Computed values

| Crystal | Symmetry | System | Theory | Remark | Result |
|---|---|---|---|---|---|
| substitutional Cu on the Mo site in freestanding 2H-MoSe$_{2}$ monolayer | - | - | dielectric-dependent range-separated hybrid r2SCAN | such values missed their lab check | ε(+/0) − E$_{v}$ 0.45 eV; E$_{c}$ − ε(+/0) 1.98 eV; Fermi-level position of the +1/0 charge-state transition, with the vacuum level as zero -5.53 eV; ε(0/-) − E$_{v}$ 1.49 eV; E$_{c}$ − ε(0/-) 0.94 eV; Fermi-level position of the 0/-1 charge-state transition, with the vacuum level as zero -4.49 eV |
| 2H-WSe2 | P63/mmc | I on Se's site | DD-RSH-CAM | this method missed its lab check | ε(+/0) − E$_{v}$ 1.22 eV; E$_{c}$ − ε(+/0) 0.29 eV |
| InGaZnO4 | P2/m | Al on Ga's site next to interstitial O, with its cations ordered, in its lowest form at each charge | DFT-r2SCAN | one charge would lose its carrier to a band; not checked against measurements | ε(+/0) − E$_{v}$ -0.12 eV; pressure coefficient of the (+1/0) charge transition level with respect to the valence band edge -21 meV/GPa; pressure derivative of the (+1/0) level depth below the conduction-band minimum 40 meV/GPa |
| rutile magnesium difluoride | - | As$_\text{Mg}$ defect | DFT-HSE06 | the host's gap may be too narrow | ε(2-/3-) − E$_{v}$ 8.70 eV; E$_{c}$ − ε(2-/3-) 0.77 eV |